Simulation summary

Calculations on Pb4Sn2S2TeSe3 [C2] with DFT-HSE06 (remark: doubtful) yield a harmonic mean of the directional hole effective masses of 0.117 m₀. With SevenNet-0 (machine-learned potential), we obtain for Ca2Na2SeTeF2 [P4mm] a volume of 21.6 Å^3/atom. Calculations on SrLaSi2 [Cmcm] with DFT-HSE06 yield a volume of 26.9 Å^3/atom. Calculations on CdHg2ZnS4 [Amm2] with MACE-MPA-0 (machine-learned potential) yield an elastic-constant Debye temperature TD of 200.0 K. With DFT-r2SCAN, we obtain for Mg4PtZnGe2 [P-6m2] a DOS within ~0.2 eV of EF of 0.375 states/eV per atom. With r2SCAN+rVV10+SOC, we obtain for MoCo2 [Cmcm] (at 10 GPa) a theoretical E_gap of 0.00 eV. Calculations on Mg4HgSeTe4 [Imm2] with DFT-PBEsol yield a harmonic mean of the directional hole effective masses of 0.335 m₀ and an ω_max(Γ) of the simulation cell of 281.1 cm-1. With WC, we obtain for La2Co5NiCu4 [Cmmm] a DOS within ~0.4 eV of EF of 1.003 states/eV per atom, a spin polarization ratio near the Fermi energy of -57.53 % and a largest local magnetic moment (spin contribution) of 1.340 Bohr magnetons.